Ru (P63/mmc), Cu-C pair (Cu on Ru's site and interstitial C), 96-site supercell, 1.96 Å apart, sharing 4 host neighbours, C beside 5 Ru by r²SCAN => shortest C-Ru distance 1.99 Å